Relaxed structures from a DFT study of S on P's site at the P core of the 30° Shockley partial in GaP (F-43m)

They can include metastable forms and reference structures, such as a clean host or a free molecule. Learned potentials proposed many of the starting structures, and made any amorphous part.

The defect in the dipole's cell (Ga288P287S, charge +1), relaxed in r2SCAN:
576
Lattice="20.6184 -18.908 0.9328 19.5518 18.908 -0.8187 0 0 15.4207" pbc="T T T"
P 12.015 9.043 -0.346
Ga 27.619 9.826 -0.274
P 16.535 5.898 -0.175
Ga 25.441 6.67 -0.196
P 18.74 9.033 -0.156
P 25.41 9.028 -0.2
Ga 14.261 9.824 -0.224
P 14.286 12.188 -0.198
P 21.07 2.742 -0.068
Ga 16.605 3.545 -0.109
Ga 23.29 3.529 -0.093
P 23.223 5.887 -0.145
Ga 18.769 6.676 -0.143
Ga 20.968 9.815 -0.15
P 20.968 12.174 -0.116
Ga 16.528 12.97 -0.125
Ga 23.188 12.957 -0.142
P 23.208 15.318 -0.069
Ga 21.181 0.385 0.041
P 16.591 15.331 -0.042
Ga 18.831 16.133 -0.015
P 12.482 -0.453 0.142
Ga 14.632 0.409 0.055
Ga 25.83 -2.747 0.228
Ga 12.484 -2.823 0.291
P 30.427 -3.45 0.387
Ga 10.311 -6.066 0.457
Ga 30.408 -5.835 0.479
P 10.339 -3.748 0.466
P 8.066 -6.739 0.574
Ga 5.857 -2.79 0.695
Ga 32.695 -2.701 0.826
P 5.9 -0.411 0.834
Ga 3.75 0.426 0.934
P 39.643 -0.407 1.063
Ga 37.438 0.396 1.12
P 32.869 -0.356 1.229
P 4.055 2.774 1.157
Ga 6.32 3.548 1.222
P 6.382 5.907 1.318
Ga 33.164 3.602 1.442
P 33.199 5.953 1.478
Ga 8.637 6.66 1.497
P 9.206 -0.604 1.632
P 10.985 2.696 1.623
P 30.953 2.886 1.609
Ga 28.759 6.727 1.611
P 28.742 9.075 1.633
Ga 10.894 9.861 1.557
Ga 13.212 3.537 1.735
P 13.162 5.894 1.658
P 26.559 5.901 1.723
Ga 15.403 6.681 1.739
P 15.386 9.04 1.717
Ga 24.3 9.809 1.737
P 17.725 2.748 1.84
P 24.406 2.746 1.838
Ga 19.952 3.532 1.849
Ga 26.616 3.538 1.776
P 19.885 5.889 1.792
Ga 22.111 6.67 1.783
P 22.079 9.029 1.774
Ga 17.623 9.822 1.77
P 17.637 12.182 1.804
P 24.293 12.168 1.767
Ga 19.867 12.969 1.823
P 28.888 -0.392 1.882
Ga 24.537 0.387 1.934
P 19.917 15.33 1.904
Ga 22.141 16.13 1.888
P 15.651 -0.4 2.029
P 22.322 -0.404 1.969
Ga 11.298 0.376 1.998
Ga 17.865 0.395 1.988
P 18.009 -16.142 2.122
Ga 20.23 -15.344 2.091
P 20.235 -3.544 2.106
Ga 15.78 -2.759 2.132
Ga 22.46 -2.76 2.108
P 20.294 -12.983 2.165
Ga 15.862 -12.183 2.222
Ga 22.524 -12.196 2.176
P 15.867 -9.825 2.246
P 22.549 -9.834 2.202
Ga 24.784 -9.051 2.245
Ga 18.088 -9.046 2.203
P 18.067 -6.686 2.187
P 24.778 -6.69 2.219
Ga 20.292 -5.903 2.171
P 13.574 -3.563 2.228
P 26.974 -3.537 2.197
Ga 29.207 -2.71 2.238
Ga 30.941 0.627 2.241
Ga 13.61 -5.926 2.266
Ga 27.015 -5.898 2.288
Ga 9.183 -2.894 2.32
P 29.28 -9.868 2.389
Ga 11.417 -9.078 2.374
P 11.403 -6.725 2.403
P 31.534 -6.668 2.441
Ga 6.953 -5.964 2.515
P 6.97 -3.61 2.567
Ga 7.203 0.395 2.642
Ga 33.786 -5.911 2.652
P 33.839 -3.549 2.735
Ga 36.104 -2.777 2.827
P 2.731 -0.408 2.867
Ga 0.532 0.404 2.921
P 36.338 -0.418 3.03
Ga 34.145 0.362 3.126
P 7.494 2.713 3.135
P 34.248 2.754 3.327
Ga 32.096 6.719 3.426
Ga 9.77 3.449 3.473
Ga 29.886 3.694 3.548
P 9.774 5.836 3.457
P 29.857 6.019 3.539
P 12.015 9.044 3.511
Ga 12.012 6.668 3.56
Ga 14.259 9.83 3.633
Ga 27.631 9.831 3.578
P 14.352 2.745 3.7
P 27.727 2.756 3.696
Ga 16.592 3.534 3.747
P 16.53 5.891 3.681
P 23.23 5.89 3.708
Ga 18.765 6.674 3.712
Ga 25.448 6.68 3.656
P 18.741 9.033 3.699
P 25.416 9.039 3.654
Ga 20.971 9.818 3.705
P 14.279 12.196 3.66
P 20.98 12.18 3.738
Ga 16.521 12.972 3.734
Ga 23.203 12.968 3.712
Ga 27.802 0.372 3.825
P 21.076 2.744 3.784
Ga 23.293 3.531 3.76
P 16.575 15.332 3.824
P 23.255 15.334 3.783
Ga 18.813 16.131 3.845
P 19.006 -0.402 3.905
P 25.605 -0.406 3.901
Ga 14.477 0.397 3.926
Ga 21.214 0.388 3.888
P 21.33 -16.137 4.012
Ga 23.566 -15.338 4.024
Ga 19.118 -2.759 4.024
P 12.234 -0.418 4.037
Ga 16.901 -15.348 4.066
P 16.96 -12.982 4.135
P 23.639 -12.979 4.106
Ga 19.181 -12.196 4.101
P 19.198 -9.833 4.128
Ga 21.426 -9.049 4.126
P 21.411 -6.688 4.107
Ga 16.954 -5.908 4.116
Ga 23.643 -5.908 4.131
P 16.903 -3.548 4.054
P 23.588 -3.55 4.058
Ga 12.437 -2.774 4.141
Ga 25.819 -2.756 4.091
Ga 25.879 -12.196 4.168
P 25.915 -9.831 4.186
Ga 14.758 -9.054 4.186
P 14.738 -6.697 4.177
P 28.173 -6.669 4.24
P 30.442 -3.446 4.237
P 12.545 -9.844 4.269
Ga 28.159 -9.046 4.29
Ga 10.257 -5.905 4.319
Ga 30.414 -5.833 4.332
P 10.221 -3.51 4.334
P 8.059 -6.72 4.429
Ga 5.931 -2.79 4.542
P 6.187 -0.423 4.643
Ga 32.732 -2.733 4.669
Ga 31.009 0.624 4.722
Ga 3.937 0.398 4.756
P 39.579 -0.408 4.935
Ga 37.378 0.399 5.003
P 4.087 2.761 5.002
P 33.06 -0.413 5.074
Ga 6.339 3.537 5.058
P 6.392 5.901 5.162
Ga 33.185 3.608 5.277
P 33.207 5.957 5.334
Ga 8.639 6.666 5.344
P 30.988 2.87 5.426
Ga 10.894 9.864 5.411
P 10.943 2.676 5.5
P 13.151 5.879 5.516
Ga 28.754 6.734 5.491
P 28.74 9.08 5.496
Ga 13.193 3.515 5.591
Ga 26.608 3.542 5.612
P 19.888 5.889 5.645
P 26.555 5.904 5.578
Ga 15.396 6.673 5.592
Ga 22.113 6.67 5.635
P 15.384 9.034 5.57
P 22.079 9.028 5.628
Ga 17.622 9.817 5.623
Ga 24.3 9.806 5.593
P 24.289 12.163 5.628
P 29.065 -0.342 5.727
P 17.732 2.749 5.689
P 24.399 2.746 5.695
Ga 19.957 3.532 5.701
P 17.639 12.178 5.655
Ga 19.87 12.968 5.673
P 19.924 15.33 5.749
Ga 22.149 16.135 5.727
P 15.678 -0.405 5.819
P 22.302 -0.407 5.84
Ga 17.884 0.395 5.805
Ga 24.506 0.387 5.815
Ga 20.22 -15.341 5.949
P 17.996 -16.14 5.981
P 20.29 -12.98 6.021
Ga 22.519 -12.189 6.032
P 18.066 -6.686 6.047
Ga 20.29 -5.905 6.029
P 13.578 -3.568 6.043
P 20.232 -3.546 5.966
P 26.997 -3.52 6.049
Ga 15.783 -2.764 5.969
Ga 22.456 -2.762 5.967
Ga 11.174 0.372 6.039
Ga 15.867 -12.179 6.078
P 15.867 -9.821 6.108
P 22.549 -9.828 6.057
Ga 18.088 -9.045 6.061
Ga 24.786 -9.044 6.101
P 24.785 -6.681 6.073
Ga 13.616 -5.93 6.104
Ga 27.025 -5.886 6.141
Ga 29.235 -2.678 6.086
P 29.281 -9.864 6.243
Ga 11.417 -9.082 6.196
P 11.406 -6.731 6.193
P 31.531 -6.665 6.299
Ga 6.949 -5.973 6.38
Ga 9.154 -2.885 6.382
Ga 33.782 -5.907 6.517
P 6.949 -3.623 6.461
P 33.827 -3.545 6.614
Ga 36.087 -2.766 6.694
P 2.765 -0.401 6.655
Ga 0.558 0.404 6.727
Ga 7.081 0.412 6.692
P 36.268 -0.402 6.926
Ga 34.057 0.42 7.048
P 7.455 2.741 7.011
P 9.16 -0.589 7.076
P 34.235 2.786 7.193
Ga 9.741 3.475 7.328
P 9.765 5.852 7.315
Ga 32.088 6.726 7.28
Ga 29.894 3.591 7.383
P 29.873 5.951 7.386
Ga 12.009 6.672 7.413
P 12.015 9.047 7.366
Ga 27.62 9.826 7.435
P 14.378 2.749 7.548
P 27.71 2.773 7.542
P 16.536 5.9 7.534
Ga 25.441 6.67 7.514
P 25.41 9.029 7.511
Ga 14.261 9.826 7.486
P 14.286 12.19 7.512
Ga 27.881 0.419 7.619
P 21.071 2.742 7.642
Ga 16.607 3.547 7.595
Ga 23.29 3.529 7.618
P 23.223 5.888 7.565
Ga 18.77 6.677 7.566
P 18.741 9.035 7.554
Ga 20.969 9.815 7.56
P 20.969 12.175 7.595
Ga 16.529 12.971 7.585
Ga 23.189 12.958 7.568
P 23.21 15.319 7.642
P 25.666 -0.394 7.728
Ga 14.642 0.411 7.744
P 16.592 15.331 7.669
Ga 18.832 16.133 7.695
P 12.494 -0.451 7.836
P 18.97 -0.401 7.766
Ga 21.187 0.385 7.752
P 21.338 -16.138 7.857
Ga 16.901 -15.345 7.929
Ga 23.574 -15.341 7.866
P 16.889 -3.546 7.909
P 23.598 -3.543 7.91
Ga 19.108 -2.758 7.88
Ga 25.83 -2.747 7.938
P 16.96 -12.981 7.992
P 23.641 -12.981 7.952
Ga 19.182 -12.195 7.958
Ga 25.884 -12.205 8.016
P 19.202 -9.832 7.984
P 25.915 -9.837 8.039
Ga 14.746 -9.049 8.044
Ga 21.429 -9.047 7.982
P 14.723 -6.685 8.036
P 21.417 -6.687 7.962
Ga 16.945 -5.908 7.972
Ga 23.649 -5.903 7.985
Ga 12.488 -2.818 7.981
P 12.525 -9.823 8.125
Ga 28.158 -9.048 8.144
P 28.169 -6.671 8.097
P 30.427 -3.45 8.098
Ga 10.313 -6.065 8.162
Ga 30.409 -5.835 8.19
P 10.345 -3.746 8.17
P 8.068 -6.738 8.283
Ga 5.859 -2.79 8.402
Ga 32.695 -2.701 8.537
P 5.907 -0.412 8.54
Ga 3.755 0.426 8.643
P 39.643 -0.407 8.772
Ga 37.438 0.396 8.83
P 32.869 -0.356 8.939
P 4.054 2.774 8.867
Ga 6.317 3.55 8.925
P 6.381 5.909 9.028
Ga 33.164 3.602 9.152
P 33.199 5.953 9.188
Ga 8.633 6.667 9.207
P 9.205 -0.605 9.347
P 10.989 2.721 9.334
P 30.953 2.886 9.319
Ga 28.759 6.728 9.321
P 28.743 9.077 9.343
Ga 10.894 9.862 9.268
Ga 13.222 3.544 9.429
P 13.164 5.898 9.367
P 26.56 5.902 9.433
Ga 15.405 6.682 9.446
P 15.387 9.041 9.427
Ga 24.301 9.81 9.447
P 17.726 2.748 9.547
P 24.407 2.746 9.549
Ga 26.617 3.538 9.486
P 19.885 5.889 9.502
Ga 22.111 6.671 9.494
P 22.08 9.029 9.484
Ga 17.624 9.822 9.48
P 17.637 12.182 9.515
P 24.294 12.169 9.478
Ga 19.867 12.969 9.533
P 28.888 -0.392 9.592
Ga 11.284 0.405 9.621
Ga 24.539 0.387 9.645
Ga 19.955 3.533 9.559
P 19.917 15.33 9.615
Ga 22.141 16.13 9.597
P 15.664 -0.411 9.716
P 22.324 -0.404 9.681
Ga 17.882 0.397 9.695
P 18.01 -16.142 9.832
Ga 20.231 -15.344 9.8
P 20.237 -3.545 9.815
Ga 15.797 -2.769 9.842
Ga 22.463 -2.761 9.818
P 20.294 -12.983 9.875
Ga 15.862 -12.184 9.933
Ga 22.524 -12.196 9.885
P 22.549 -9.834 9.912
Ga 18.089 -9.047 9.914
P 18.069 -6.687 9.897
P 24.778 -6.689 9.929
Ga 20.294 -5.904 9.881
P 13.58 -3.549 9.929
P 26.974 -3.537 9.907
Ga 29.207 -2.71 9.949
P 15.867 -9.825 9.957
Ga 24.784 -9.051 9.955
Ga 13.612 -5.926 9.979
Ga 27.015 -5.897 9.998
Ga 9.184 -2.898 10.017
Ga 30.941 0.628 9.951
P 29.279 -9.863 10.101
Ga 11.418 -9.078 10.084
P 11.404 -6.721 10.112
P 31.534 -6.667 10.153
Ga 6.954 -5.963 10.223
P 6.972 -3.608 10.278
Ga 33.786 -5.911 10.362
P 33.839 -3.549 10.446
Ga 7.196 0.398 10.354
Ga 36.104 -2.777 10.538
P 2.73 -0.408 10.574
Ga 0.531 0.404 10.63
P 36.338 -0.418 10.739
Ga 34.145 0.362 10.836
P 7.485 2.714 10.844
P 34.248 2.754 11.037
Ga 32.096 6.719 11.136
Ga 9.751 3.455 11.174
P 9.772 5.838 11.168
P 29.858 6.02 11.25
P 12.015 9.042 11.222
Ga 29.887 3.695 11.258
Ga 12.012 6.666 11.27
Ga 14.258 9.828 11.343
Ga 27.635 9.836 11.289
P 14.34 2.742 11.409
P 27.727 2.756 11.407
P 16.525 5.885 11.391
P 23.231 5.892 11.419
Ga 18.763 6.67 11.423
Ga 25.45 6.682 11.366
P 18.739 9.03 11.409
P 25.419 9.042 11.365
Ga 20.969 9.816 11.416
P 14.278 12.194 11.37
P 20.978 12.179 11.448
Ga 16.52 12.971 11.445
Ga 23.202 12.967 11.422
Ga 27.803 0.373 11.536
P 21.077 2.745 11.495
Ga 16.598 3.529 11.457
Ga 23.294 3.532 11.471
P 16.574 15.331 11.534
P 23.253 15.333 11.493
P 19.007 -0.403 11.617
P 25.606 -0.406 11.613
Ga 14.574 0.417 11.618
Ga 21.217 0.389 11.6
Ga 18.812 16.13 11.555
P 21.33 -16.137 11.723
Ga 23.565 -15.338 11.734
Ga 19.126 -2.761 11.734
S 12.24 -0.407 11.733
Ga 16.902 -15.349 11.776
P 16.96 -12.983 11.844
P 23.638 -12.979 11.816
Ga 19.182 -12.196 11.811
P 19.199 -9.833 11.839
Ga 21.426 -9.049 11.836
P 21.412 -6.689 11.818
Ga 16.959 -5.914 11.827
Ga 23.644 -5.908 11.842
P 16.91 -3.553 11.766
P 23.589 -3.55 11.769
Ga 25.82 -2.756 11.802
Ga 25.878 -12.195 11.879
P 25.914 -9.831 11.896
Ga 14.759 -9.055 11.896
P 14.741 -6.696 11.887
P 30.442 -3.445 11.948
Ga 12.447 -2.846 11.858
P 12.546 -9.843 11.979
Ga 28.158 -9.044 12.002
P 28.172 -6.667 11.952
Ga 10.265 -5.904 12.029
Ga 30.414 -5.833 12.043
P 10.215 -3.487 12.044
P 8.063 -6.712 12.139
Ga 5.928 -2.789 12.251
Ga 32.732 -2.733 12.379
P 6.179 -0.422 12.352
Ga 31.01 0.624 12.433
Ga 3.929 0.399 12.465
P 39.579 -0.408 12.645
Ga 37.377 0.398 12.713
P 4.084 2.761 12.713
P 33.06 -0.413 12.784
Ga 6.335 3.54 12.772
P 6.39 5.902 12.872
Ga 33.185 3.608 12.987
P 33.207 5.957 13.044
P 30.988 2.87 13.136
Ga 8.638 6.665 13.058
Ga 10.893 9.863 13.123
P 10.942 2.668 13.197
P 13.148 5.872 13.227
Ga 28.754 6.735 13.201
P 28.741 9.082 13.206
Ga 13.199 3.508 13.316
Ga 26.608 3.542 13.322
P 26.555 5.905 13.289
Ga 15.395 6.668 13.304
Ga 22.112 6.669 13.346
P 15.382 9.03 13.28
P 22.078 9.027 13.339
Ga 17.621 9.815 13.334
Ga 24.299 9.805 13.303
P 24.288 12.163 13.338
P 29.065 -0.342 13.437
P 17.73 2.747 13.402
P 24.4 2.746 13.405
Ga 19.958 3.531 13.412
P 19.887 5.888 13.356
P 17.638 12.176 13.366
Ga 19.869 12.967 13.383
Ga 22.147 16.135 13.437
P 15.666 -0.412 13.542
Ga 17.884 0.395 13.516
Ga 24.507 0.387 13.526
P 19.922 15.329 13.459
P 22.302 -0.407 13.552
P 17.996 -16.141 13.691
Ga 20.22 -15.342 13.659
P 20.29 -12.98 13.732
Ga 22.519 -12.189 13.742
Ga 20.292 -5.905 13.74
P 20.233 -3.546 13.678
Ga 15.797 -2.773 13.681
Ga 22.458 -2.762 13.678
Ga 15.868 -12.181 13.787
P 15.869 -9.823 13.817
P 22.549 -9.828 13.768
Ga 18.09 -9.046 13.772
Ga 24.786 -9.044 13.812
P 18.068 -6.686 13.759
P 24.785 -6.681 13.784
Ga 13.618 -5.938 13.815
P 13.587 -3.564 13.77
P 26.997 -3.519 13.76
Ga 29.235 -2.678 13.797
Ga 11.418 -9.082 13.906
P 11.407 -6.728 13.905
Ga 27.025 -5.885 13.852
Ga 11.128 0.415 13.858
P 29.281 -9.865 13.954
P 31.531 -6.666 14.009
Ga 6.948 -5.974 14.093
Ga 9.147 -2.892 14.103
Ga 33.781 -5.908 14.228
P 6.943 -3.624 14.17
P 33.826 -3.545 14.324
Ga 36.087 -2.766 14.405
P 2.761 -0.401 14.366
Ga 0.556 0.404 14.438
Ga 7.057 0.42 14.403
P 36.269 -0.402 14.637
P 7.454 2.741 14.722
P 9.125 -0.6 14.794
Ga 34.058 0.42 14.759
P 34.235 2.786 14.903
P 9.767 5.841 15.022
Ga 32.088 6.725 14.99
Ga 9.746 3.461 15.057
Ga 29.894 3.591 15.093
P 29.873 5.951 15.096
Ga 12.009 6.668 15.127
Ga 27.881 0.42 15.329
P 14.375 2.746 15.268
P 27.709 2.773 15.252
P 25.666 -0.394 15.439
P 18.962 -0.401 15.479
P 21.337 -16.138 15.568
Ga 16.901 -15.345 15.639
Ga 23.573 -15.34 15.578
P 16.888 -3.544 15.626
P 23.598 -3.543 15.622
Ga 19.107 -2.758 15.591
P 16.96 -12.981 15.702
P 23.641 -12.981 15.663
Ga 19.182 -12.195 15.669
Ga 25.883 -12.205 15.728
P 19.202 -9.832 15.695
P 25.915 -9.838 15.75
Ga 21.429 -9.048 15.693
P 14.724 -6.689 15.746
P 21.417 -6.687 15.673
Ga 16.945 -5.907 15.684
Ga 23.649 -5.903 15.696
P 12.526 -9.823 15.835
Ga 14.747 -9.051 15.752
P 28.169 -6.671 15.808
Ga 28.158 -9.049 15.856
